compound & case & theory & remark & result \\
\hline
Ru(0001)-(2×2) with 0.25 ML of O in hcp sites & N atom (bonded to 2 H and C, and to Ru of the surface) of intact adsorbed (3-aminopropyl)triethoxysilane, adsorbed at a surface density of 0.57 × 10¹⁴ per cm² & r²SCAN+rVV10 & - & bond length N-H 1.02 Å; bond length N-C 1.49 Å; bond length N-Ru (to the surface) 2.25 Å; height above the adsorbate-free surface's top heavy atom 1.1 Å \\
an extra Ge atom in amorphous SiBCN with 8% H & charge +4, Fermi level at mid-gap, mean over cells' lowest sites & r²SCAN+rVV10 on r²SCAN geometries & not checked against measurements; the glass is a bond-switching model; the guest binds to a flaw of the glass in some cells; charge or spin leaves the guest in some cells; the glass settled further in some cells & solution energy (against bulk Ge) 5.06 eV; solution energy (against a free Ge atom) 1.00 eV \\
amorphous Ga-Zn-O with Ga:Zn = 5:1 & Ga atom (bonded to 4 O; 3.69 Å from the defect) at an O vacancy (charge 0; the missing O was bonded to 3 Ga; nearest metals Ga at 1.4 Å, Ga at 1.6 Å, Ga at 2.6 Å, Ga at 3.3 Å and Ga at 3.3 Å) & LAK on r²SCAN geometries & such values missed their lab check; a learned potential made the glass; includes a lasting rearrangement of the glass & quadrupole coupling C_Q of ⁷¹Ga -17.4 MHz \\
the gas-phase protolysis Al(C2H5)(CH3O)2 + CH3OH → Al(CH3O)3 + C2H6 & - & r²SCAN-D4//ωB97X-D3(BJ) & the same calculation in ωB97M-V missed its lab check on activation energies & activation enthalpy at 298 K (from separated reactants, singlet path) -32.3 kJ/mol \\